Computed values

* Ba5Hf4S13 (space group I4/mmm): DFT-PBEsol calculated smallest direct gap 0.799 eV
* orthorhombic CsNaMgPb (space group Ama2, No. 40): DFT-r2SCAN volume 41.9 Å^3/atom
* tetragonal Sc3Co2Zn (space group P4/mmm, No. 123): DFT-PBEsol (remark: not the ground state; doubtful) cell length a 3.107 Å, c 9.742 Å, volumetric mass density 5.616 g/cm³, average distance from each atom to its closest neighbor 2.694 Å
* orthorhombic ordered In0.75Ga0.25As0.5Sb0.5 (space group Amm2, No. 38), +2% isotropic strain within the (010) plane: DFT-r2SCAN volume 31.1 Å^3/atom
* ScNi5 (space group P6/mmm), +2.25% shear strain between [1-100] and [11-20]: DFT (LDA) density of electronic states g(E) within roughly 0.2 eV on either side of the Fermi level 0.998 states/eV per atom, spin polarisation near the Fermi level -23.96 %, highest spin moment of any atom 0.347 Bohr magnetons
* KCoAu3C6N6 (space group P312): vdW-DF2 (remark: doubtful: the run may have ended in a false, metastable or unconverged electronic or spin state) density of electronic states g(E) within roughly 0.4 eV on either side of the Fermi level 0.165 states/eV per atom, spin polarisation near the Fermi level 99.67 %, highest spin moment of any atom 0.902 Bohr magnetons
* tetragonal CaPbMo2O8 (space group I-4, No. 82): DFT-HSE06 calculated bandgap 3.83 eV
* trigonal W2VS5Te (space group P3m1, No. 156), in the W2ZrS5Te lattice: DFT-r2SCAN net spin moment 0.12 Bohr magnetons per atom
* tetragonal Pu2Rh2In (space group P4/mbm, No. 127), +4.5% shear, axes [110] and [001]: PBEsol+SOC net spin moment 1.75 Bohr magnetons per atom
* In5N2As3 (space group R3m): DFT-r2SCAN volume 22.9 Å^3/atom
* rock-salt GaP (space group Fm-3m): LDA (VWN) density of electronic states g(E) within roughly 0.2 eV on either side of the Fermi level 0.545 states/eV per atom, Fermi velocity averaged over the Fermi surface 8.368 10⁵ m/s
* monoclinic Co3PdTe8 (space group C2/m, No. 12), uniaxial [010] strain of +0.8%: WC density of electronic states g(E) within roughly 0.4 eV on either side of the Fermi level 0.601 states/eV per atom